DFT results

compound & case & method & remark & result \\
\hline
amorphous phase of In-Ga-Zn-O with 2:1:2 cation stoichiometry & O atom (neighbours Zn at 2.01 Å (which has 4 O), Zn at 2.03 Å (4 O), In at 2.14 Å (5 O), In at 2.31 Å (4 O); 2.43 Å from the defect) at an O vacancy (charge 0; the missing O was bonded to 3 In and 1 Ga; nearest metals Ga at 1.6 Å, In at 1.9 Å, In at 2.4 Å, In at 2.4 Å and Ga at 3.5 Å), 1 eV broadening, energy scale calibrated to ZnO's measured peak & r2SCAN with a full core hole & such values missed their lab check; a learned potential made the glass & onset of the O K-edge absorption (where the cross-section reaches 0.25 Mb) 531.35 eV; centroid of the O K-edge absorption (over 528 to 548 eV) 538.36 eV; peak energy of the O K-edge absorption (1st of 5 peaks) 532.6 eV; peak energy of the O K-edge absorption (2nd of 5 peaks) 534.7 eV; peak energy of the O K-edge absorption (3rd of 5 peaks) 537.0 eV; peak energy of the O K-edge absorption (4th of 5 peaks) 540.8 eV \\
the reaction cyclo[C(CHCH3)CCHCHCH]* → cyclo[C(CHCH2)CCHCHCH]* + H* on Ru(10-15) & - & rev-vdW-DF2 & - & C-H distance in the transition state (breaking bond) 1.18 Å; magnitude of the transition state's imaginary frequency (rigid slab) 113 cm-1; net Bader charge on the adsorbate in the transition state -0.82 e; zero-point correction to the forward barrier -0.05 eV \\
Zr-doped m-HfO$_2$ (P21/c), 50 cat% Zr & stress-free, one quasi-random Hf16Zr16O64 cell & r2SCAN+rVV10 & - & mean static permittivity (at fixed strain) 18.5; lowest principal static permittivity (at fixed strain) 15.1; middle principal static permittivity (at fixed strain) 19.3; highest principal static permittivity (at fixed strain) 21.1 \\
H at an interstitial site in a-InGaZnO$_4$ & charge 0, with H bonded to Zn at 1.80 Å, and 2.31 Å from the nearest O & r²SCAN & a learned potential made the glass & Bader charge of H -0.11 e \\
third transition state in the aqueous oxidation of the Si-Ge bond of SiH2(OH)-GeH3 (a cluster model of SiGe) by peracetic acid & 3 further explicit waters, etchant at 1 mol/L, multistep oxidation; at this point: Si-O forms, Ge-O forms, Si-Ge breaks and O-O breaks & ωB97M-V/SMD//B3LYP-D4 & - & Si-Ge Wiberg bond order (bond to the leaving group) 0.70; intrinsic atomic orbital charge on the central Si 0.98 e; intrinsic atomic orbital charge on the leaving Ge 0.22 e; Si-O Wiberg bond order (forming bond) 0.06 \\
As$_2$Se$_3$ (amorphous) & reaction As-Se + H2O → As-OH + H-Se of one molecule with one As-Se bond, at one 2.4 Å bond picked as typical, with the attacked As bonded to 3 Se, and the leaving Se to 1 Se and 1 As at an angle of 97° to the bond & r2SCAN+rVV10 & this method missed its lab check on reaction energies; a learned potential made the glass & free energy of reaction (each gas at 1 bar, 25 °C) 1.06 eV; free energy of reaction (each gas at 1 bar, 400 °C) 1.62 eV; free energy of reaction (each gas at 1 bar, 900 °C) 2.30 eV \\
polar orthorhombic (Pca21) Hf0.5Zr0.5O2 with Al on 6.25% of the cation sites and compensating vacancies on 1.56% of the O sites & (111) film at -1% biaxial strain, one quasi-random Hf15Zr15Al2O63 cell, single domain, axis 1 the long one and 3 along the polarization as counted from fluorite & r²SCAN & not checked against measurements & piezoelectric constant e33 -1.54 C/m²; piezoelectric constant e31 -1.54 C/m²; piezoelectric constant e32 -1.76 C/m²; piezoelectric constant e15 -0.16 C/m²; piezoelectric constant e24 0.91 C/m² \\
uncovered (110) face of molybdenum & C atom (bonded to 2 H and 2 C; one of 2 alike) of intact adsorbed tricarbonyl(1,3-cyclohexadiene)ruthenium, coverage 0.89 per nm² & RPBE ΔSCF on r2SCAN+rVV10 geometries & not checked against measurements; a charge-transfer final state, so the main line may lie higher & core-level C 1s binding-energy shift (relative to C bonded to 2 H and 2 C in gaseous Ru(chd)(CO)3, after adding the adsorbate-free surface's work function) -1.27 eV \\